First-principles data

RbSbB2O6 in #31 | HSE06 | calculated band gap 4.83 eV